Simulation summary

With HSE06 (partly with r2SCAN force constants) + T-matrix and Boltzmann transport, we obtain for an yttrium atom occupying a silicon lattice site (Y<sub>Si</sub>) in 3C-carborundum (neutral, 1 unpaired electron, 1e20 defects/cm³) (remark: the same calculation in r2SCAN missed its lab check; leaves out scattering by the defect's spin or reorientation; may not be converged in the phonon mesh; from a small supercell, whose images affect the defect strongly) a lattice thermal conductivity κ<sub>L</sub> at 300 K in the mass-only approximation for defect scattering of 246 W m⁻¹ K⁻¹ and a lattice thermal conductivity κ<sub>L</sub> at 300 K including only the force-constant perturbation of the defect of 224 W m⁻¹ K⁻¹.
Calculations on the etch step (*Si)(*SiF)SiF2 + F2(g) → (*SiF)SiF3 + *SiF (F2 breaking the Si-Si back bond; once the site has reacted with 1 F2) on Si(110), with one F on each top Si atom (1.25 nm² cell) with r2SCAN+rVV10 yield a shorter of the two new Si-F bond lengths in the product of 1.58 Å and a length of the new Si-F bond in the product, longer of two of 1.62 Å.
Calculations on one cesium atom on free-standing monolayer 1H-WSe<sub>2</sub> with a vacancy of one tungsten and three of its selenium neighbours (cut from the upper face) with RPBE on r2SCAN+rVV10 geometries (remark: the same calculation in r2SCAN+rVV10 missed its lab check) yield a binding strength at the deepest site, measured from the isolated atom (positive if bound) of 2.09 eV and an energy of the lowest-energy site referenced to the adatom on the pristine sheet of -1.47 eV.
With DFT-r2SCAN, we obtain for a hafnium atom occupying an aluminum lattice site (Hf<sub>Al</sub>) in OsAl (Pm-3m) a net Bader charge of hafnium of 1.70 e, an atomic magnetic moment of hafnium of 0 μB, a relaxation volume of 8.1 Å3, a shortest hafnium-osmium distance of 2.68 Å and a shortest hafnium-aluminum distance of 3.00 Å.